DFT results

* MgZn2O3(11-20) (space group P-3m1, no. 164), 9.0 Å thick: rigid-ion Morse (force field) γ_surf 1.96 J m⁻²
* ScNi2Ge3(101) (space group I4/mmm, no. 139), 7.7 Å thick: DFT (r2SCAN) γ_surf 1.51 J m⁻²
* Li2CuSn2(101) (space group I41/amd, no. 141), 8.6 Å thick: PET-OMat-S (machine-learned potential) γ_surf 0.68 J m⁻²
* Al5PSb4 (space group R3m), (11-20) surface, 6.4 Å film: hybrid DFT (HSE06) γ_surf 0.65 J m⁻²
* Y2ZrRh3(10-10) (space group P-3m1, no. 164), 12.2 Å thick: DFT (r2SCAN) γ_surf 1.39 J m⁻²
* BaPt2GeBi(100) (space group P21/m, no. 11), 9.5 Å thick: SCAN+rVV10 (remark: doubtful: it includes the strain energy of another functional's geometry) γ_surf 0.80 J m⁻²
* MgRuNiAl(110) (space group F-43m, no. 216), 12.6 Å thick: DFT (r2SCAN) γ_surf 2.01 J m⁻²
* Y2Pd2Au(100) (space group P4/mbm, no. 127), 7.4 Å thick: N12-SX (remark: doubtful: it includes the strain energy of another functional's geometry) γ_surf 1.38 J m⁻²
* CoNiZn2 (space group Fm-3m), (110) surface, 6.0 Å film: DFT (r2SCAN) (remark: doubtful: it includes the strain energy of another functional's geometry) γ_surf 1.57 J m⁻²
* trigonal K2SiH6(11-20), 10.6 Å thick: r2SCAN+D4 (remark: doubtful: it includes the strain energy of another functional's geometry) γ_surf 0.48 J m⁻²
* TiRuRhIn(110) (space group F-43m, no. 216), 4.4 Å thick: DFT (PBEsol) γ_surf 1.89 J m⁻²
* tetragonal antiperovskite Cr3NAs(100), 10.5 Å thick: DFT (PBEsol) (remark: doubtful: the cells may be in different spin or electronic states, so their differences needn't come from the stated change) γ_surf 1.98 J m⁻²
* CdSnGe2O6(001) (space group C2/c, no. 15), 7.9 Å thick: DFT (r2SCAN) (remark: doubtful: it includes the strain energy of another functional's geometry) γ_surf 0.91 J m⁻²
* W7Ag(010) (space group Cmmm, no. 65), 8.9 Å thick: vdW-DF3-opt1 (remark: doubtful: it includes the strain energy of another functional's geometry) γ_surf 3.09 J m⁻²
* In2GeSTe2 (space group I4mm), (110) surface, 11.8 Å film: hybrid DFT (HSE06) (remark: doubtful: it includes the strain energy of another functional's geometry) γ_surf 0.05 J m⁻²
* ZrNbNiP(010) (space group P21/m, no. 11), 7.1 Å thick: hybrid DFT (HSE06) (remark: doubtful: it includes the strain energy of another functional's geometry) γ_surf 2.45 J m⁻²
* BiInSe3(100) (space group Pnma, no. 62), 14.7 Å thick: hybrid DFT (HSE06) γ_surf 0.29 J m⁻²
* MnCu3Al4(110) (space group P4/mmm, no. 123), 10.3 Å thick: DFT (r2SCAN) γ_surf 1.22 J m⁻²
* Ba2Sr8Mg(110) (space group C2/m, no. 12), 6.1 Å thick: r2SCAN+SOC (remark: doubtful: it includes the strain energy of another functional's geometry) γ_surf 0.42 J m⁻²
* CaHgI2(11-20) (space group R-3m, no. 166), 15.4 Å thick: PET-OMat-S (machine-learned potential) γ_surf 0.15 J m⁻²
* Pd3Te2 (space group Cmcm), (100) surface, 7.8 Å film: PET-OMat-S (machine-learned potential) γ_surf 0.46 J m⁻²
* Ti2VO6(010) (space group Pnnm, no. 58), 9.9 Å thick: DFT (PBEsol) γ_surf 0.87 J m⁻²
* Sn2Si3C4Ge(010) (space group Imm2, no. 44), 6.9 Å thick: DFT (PBEsol) γ_surf 1.34 J m⁻²
* Hf2Ni3CuAl2(11-20) (space group P3m1, no. 156), 10.2 Å thick: r2SCAN+rVV10 γ_surf 2.51 J m⁻²